## amorphous SiO2 with 4.1×10¹⁴ OH/cm², bis(ethylcyclopentadienyl)ruthenium adsorbed on a full inhibitor layer of (diethylamino)trimethylsilane (bound by SiMe3(NEt2) + H* → SiC3H9* + C4H11N; 2.8 per nm²), 1.45 nm² surface unit cell
rev-vdW-DF2//r2SCAN+rVV10 results
remark: not checked against measurements; one patch of a glass that a learned potential made; the slab has a lower form
adsorption energy of the intact molecule, negative when bound: -0.53 eV

## amorphous In-Zn-O with In:Zn = 1:2, O atom (bonded to 1 In and 3 Zn at 1.98 to 2.24 Å), pristine structure from quench run 2
HSE06 on r2SCAN geometries results
remark: such values missed their lab check; a learned potential made the glass
¹⁷O C_Q: 1.27 MHz

## LiB in P63/mmc, r2SCAN structure
r2SCAN + Boltzmann transport with a constant mean free path results
remark: not checked against measurements; the lattice has imaginary phonons at 295 K in one or more functionals
transverse orbital magnetoresistance Δρ/ρ at Bλ = 100 T nm (averaged over three axes): 1.5 %
transverse orbital magnetoresistance Δρ/ρ at Bλ = 1000 T nm (averaged over three axes): 40 %
relative resistivity change from orbital motion in a longitudinal magnetic field, averaged over three axes at Bℓ = 100 T nm: 0.89 %
relative resistivity change from orbital motion in a longitudinal magnetic field, averaged over three axes at Bℓ = 1000 T nm: 15 %

## germanium (100)-(2×1) surface with one OH group and one hydrogen atom per dimer and the groups lined up on one side of the row, band of the rock of CH3 bonded to N (the 2nd highest in wavenumber of 3 such; 3 modes per cell) at the reacting site after the step O-H* + Hf(NMe2)4 → O-Hf(NMe2)3* + HNMe2, 1.3 nm² supercell
PBEsol results
remark: the product may have lower forms
intensity-weighted mean harmonic frequency: 1105 cm-1

## Cu native-oxide surrogate, Cu2O(100) with 5.6 bridging OH per square nanometer, tricarbonyl(trimethylenemethane)ruthenium adsorbed on a full inhibitor layer of acetylacetone (enol) (bound by Hacac + OH* → C5H7O2* + H2O; 2.8 per nm²), cell footprint 1.43 nm², gas pressure set to 10 Pa
transition-state theory on r2SCAN+rVV10 results
remark: not checked against measurements; with estimated vibrations
log10 of the equilibrium fractional coverage by the intact molecule at 250 °C, ignoring reactions: -10.4

## unsupported 4-cation-layer (011) slab cleaved from ferroelectric o-HfO2 (Pca21), polar axis along c, 3 H2O adsorbed on each surface and 1 H⁺ transferred from the positive to the negative surface per 37 Å² cell
r2SCAN+rVV10 results
remark: not checked against measurements
relative polar displacement (film center/bulk, along P_bulk): 105 %
size of the in-plane polar shift between the cation and anion sublattices in the middle of the film: 0.208 Å
mid-film polar displacement δz (cations relative to anions, z toward the positive face): 0.219 Å

## one W atom on free-standing monolayer 1H-WSe2 with one Se vacancy in the upper face
r2SCAN+rVV10 results
remark: this method missed its lab check
binding energy at the most stable site, relative to the free atom (positive = bound): 4.79 eV
ETS − E_free atom for penetration through the sheet: -0.91 eV
formation energy at the most stable site, referenced to bulk W: 3.57 eV
formation energy of the pass-through transition state, referenced to bulk W: 7.45 eV
energy relative to an adatom on the pristine sheet at its deepest site: -3.61 eV
ETS for penetration vs. adatom on the pristine sheet: 0.28 eV

## free-standing monolayer WSSe (Janus 2H)
dielectric-dependent range-separated hybrid r2SCAN results
calculated energy gap: 2.76 eV

## interstitial H near Si3N4 on polar Al0.25Ga0.75N faces, depth 5.8 Å in Al0.25Ga0.75N from interface 2 (N-polar (000-1) Al0.25Ga0.75N/Si3N4), q = +1: bonded to 1 N, q = -1: bonded to 3 Al
HSE06 results
remark: one site in one model
net spin moment, q = +1: 0.00 Bohr magnetons
length of the shortest bond formed by the H atom, with N, charge state +1: 1.008 Å
intrinsic atomic orbital charge, H atom, q = +1: 0.24 e

## removal of one hydrogen atom from an isolated WH2F molecule to leave WHF
PBE0-D3(BJ)//ωB97X-D3(BJ) results
remark: not checked against measurements
BDE at 0 K: 2.94 eV

## pristine Cu(111), reaction EtSH → SEt* + H* (by S-H scission; EtSH = ethanethiol), 0.88 nm² surface unit cell
r2SCAN+rVV10 results
atoms-in-molecules (AIM) charge of the reacting S atom at the transition state: -0.26 e
atoms-in-molecules (AIM) charge of the reacting H atom at the transition state: -0.05 e

## amorphous indium gallium zinc oxide with an atomic ratio of In:Ga:Zn = 1:3:6, Zn atom (with a share of the trapped electrons; neighbours O at 1.99, 2.00 and 2.07 Å; nearest metal Zn at 2.50 Å; 1.88 Å from the defect) at an O vacancy (charge 0; the missing O was bonded to 1 Ga and 3 Zn; nearest metals Zn at 1.5 Å, Zn at 1.6 Å, Zn at 1.9 Å, Ga at 2.6 Å and Zn at 3.1 Å)
r2SCAN results
remark: a learned potential made the glass; includes a lasting rearrangement of the glass
change in atomic-sphere s occupancy Δns (same atom, with the defect minus without): 0.08

## amorphous InGaZnO4, In atom (bonded to 5 O at 2.05 to 2.37 Å), defect-free, quenched sample 5
LAK on r2SCAN geometries results
remark: such values missed their lab check, which had only other elements; a learned potential made the glass
indium-115 quadrupolar coupling C_Q: -253 MHz

## near-interface V_O at the 4H-SiC(0001)/Al2O3 interface, a-Al2O3/4H-SiC(000-1) C-face, interface 2, 2.2 Å into the a-Al2O3, site bonded to 3 Al
HSE06 results
remark: one site in one model; a metastable level; includes a wider rearrangement of the stack; this method missed its lab check
+1/0 CTL referenced to the 4H-SiC VBM: 1.74 eV
energy of the 4H-SiC CBM above the +1/0 transition level: 1.40 eV
+1/0 trap level above the valence band edge of amorphous Al2O3: 3.99 eV
E_CBM(a-Al2O3) − ε(+1/0): 1.45 eV

## breakdown of Al(CH3)2 already adsorbed on molybdenum (111) into Al(CH3)* and CH3*
optB88-vdW//rev-vdW-DF2 results
remark: this method puts whole depositions too far uphill
energy of reaction with all species adsorbed separately: -0.03 eV

## CH⁺ + Br + 2e⁻ channel in electron ionization of gaseous CHBr
ωB97M-V//ωB97X-D3(BJ) results
remark: a ground state's spin is unsure
minimum energy thermochemically required for the reaction at 0 K: 13.98 eV

## gas-phase dissociative electron attachment e⁻ + HfCl2(NEt2) → HfCl(NEt2)⁻ + Cl
r2SCAN-D4//ωB97X-D3(BJ) results
remark: not checked against measurements
minimum energy thermochemically required for the reaction at 0 K: 4.87 eV

## gaseous AcOtBu, name: tert-butyl acetate
ωB97M-V//ωB97X-D3(BJ) results
IP_vert: 9.92 eV
AIE: 9.52 eV

## aqueous-phase Si–O bond scission by H3PO4 + H3O⁺ in the SiO2 model cluster Si(OH)F2-OSiH3, associative reaction path, 1 M etchant as a preformed complex, 3 added explicit waters
PBE0-D3(BJ)/SMD//B3LYP-D4 results
remark: this method missed its lab check; the change with temperature is unreliable
common logarithm of the transition-state theory (TST) rate per bond per second with 1 molar pre-associated etchant at 80 °C: 3.1
common logarithm of the transition-state theory (TST) rate per bond per second with 1 molar pre-associated etchant at 160 °C: 3.1

## NH* + O* → OH* + N* on an Al/Sc-terminated Al3Sc(111) slab
optB88-vdW//rev-vdW-DF2 results
remark: the same calculation in rev-vdW-DF2 missed its lab check
activation energy relative to the separately adsorbed reactants: 1.71 eV

## interstitial O2 in amorphous In-Ga-O (In:Ga = 1:1), site beside a cavity, triplet O2 when q = 0, no metal–O bond at either end
HSE06 results
remark: a learned potential made the glass; not checked against measurements, and a related check on crystals missed; one site in one model
(0/-1) acceptor level below the conduction band: 0.27 eV

## orthorhombic Ge2Sc in Cmcm, r²SCAN geometry, c < a < b setting
LAK results
ballistic conductance per unit area across the (111) plane: 0.620 ×10¹⁵ S/m²

## the gas-phase reaction SnBr4 + H2O → SnBr3(OH) + HBr
transition-state theory on ωB97M(2)//PBE0-D3(BJ) results
remark: not checked against measurements; the barrier from the reactants' complex may be much higher
log10 k_eff (s⁻¹) per molecule at 100 Pa co-reactant pressure and 200 °C: -5.5
log10 k_eff (s⁻¹) per molecule at 100 Pa co-reactant pressure and 300 °C: -4.0
log10 k_eff (s⁻¹) per molecule at 100 Pa co-reactant pressure and 400 °C: -2.8

## 4H-CSi in P63mc, platinum at an interstitial site (Pt_i), at the lowest point of the migration energy curve
PBEsol results
remark: not checked against measurements
relaxation volume of the defect with charge 0: 21.5 Å³

## reaction Ir(MeCp)* + H* → Ir* + MeCpH* on Ir(111), MeCpH: 1-methylcyclopentadiene
rev-vdW-DF2 results
remark: the saddle is only one stage's, and another may be higher; a much lower path may exist; DFT didn't follow the whole path
iridium-carbon distance in the activated complex (bond being broken): 2.09 Å
transition-state C–H distance for the bond being formed: 1.49 Å
transition-state imaginary-mode wavenumber with immobile slab atoms, sign dropped: 686 cm-1
q_Bader(ads) at the TS: 0.05 e
ZPE(TS) − ZPE(reactant state): -0.07 eV

## elementary step CH3C* + * → CH2C* + H* on Mo5Si3(110) with Si termination
harmonic transition-state theory on RPBE//rev-vdW-DF2 results
log10 kf(200 °C) in s⁻¹: 6.8
log10 kf(300 °C) in s⁻¹: 7.8
log10 kf(400 °C) in s⁻¹: 8.4
300 °C reverse rate constant per site at unit coverages, log10(k/s⁻¹): 8.4

## the aqueous reaction H2O + SiCl(OH)(OSiH3)2 → HCl + Si(OH)2(OSiH3)2, undissociated molecules at 1 mol/L in pure water, no explicit solvent
DLPNO-CCSD(T)/CBS//B3LYP-D4 plus ωB97M-V/SMD solvation results
remark: checked against only a few measurements
reaction Gibbs energy ΔrG at 25 °C: -12.9 kJ/mol

## Al(CH3)I2(ads) on Al3Ta(110) with Al termination
r2SCAN+rVV10//rev-vdW-DF2 results
remark: the same calculation in rev-vdW-DF2 missed its lab check on binding energies
adsorption Gibbs free energy ΔG_ads(T, p) at T = 200 °C and p = 10 Pa, harmonic approximation: -0.91 eV
adsorption Gibbs free energy ΔG_ads(T, p) at T = 300 °C and p = 10 Pa, harmonic approximation: -0.63 eV
adsorption Gibbs free energy ΔG_ads(T, p) at T = 400 °C and p = 10 Pa, harmonic approximation: -0.36 eV

## Rh in Fm-3m, free-standing 1.33 nm thick (100) film, 7 atomic layers, 300 K, current along [011]
PBEsol + non-self-consistent spin-orbit coupling on rescaled r2SCAN geometries results
remark: not checked against measurements
conductance per unit width in the ballistic limit (Fermi energy shifted by -0.2 eV): 30.2 G₀/nm
conductance per unit width in the ballistic limit (Fermi energy shifted by -0.1 eV): 29.4 G₀/nm
conductance per unit width in the ballistic limit (Fermi energy shifted by +0.1 eV): 29.3 G₀/nm
conductance per unit width in the ballistic limit (Fermi energy shifted by +0.2 eV): 29.6 G₀/nm

## Na–Si pair (neutral atoms, isolated), state: lowest found, energy reference: free atoms
scalar-relativistic r2SCAN results
remark: not checked against measurements
interatomic potential energy U(r) at r = 2.4 Å: -1.367 eV

## wz-Al0.75Sc0.25N with Hf and compensating vacancies on 6.25% and 2.08% of the cation lattice sites, respectively, (0001) film, +1% biaxial strain, one Al32Sc12Hf3N48 SQS, single-domain
r2SCAN results
remark: not checked against measurements
e33: 2.89 C/m²
e31: -0.61 C/m²
e15: -0.14 C/m²
clamped-film piezoelectric coefficient e31,f: -2.38 C/m²

## bare Ru(0001), Cl atom (bonded to Ta, and to 2 Ru of the surface; one of 2 alike) of intact adsorbed TaCl5, coverage 0.99 per nm²
r2SCAN ΔSCF on r2SCAN+rVV10 geometries results
remark: not checked against measurements
Cl 2p3/2 CLS w.r.t. Ta-bound Cl in TaCl5(g) (heavy-neighbour distance 2.32 Å, adsorbate-free surface WF added): -1.55 eV
initial-state part of the Cl 2p3/2 shift (relative to Cl bonded to Ta in gaseous TaCl5, 2.32 Å from its heavy neighbour, after adding the adsorbate-free surface's work function): 1.06 eV
final-state (screening) part of the Cl 2p3/2 shift (relative to Cl bonded to Ta in gaseous TaCl5, 2.32 Å from its heavy neighbour, after adding the adsorbate-free surface's work function): -2.61 eV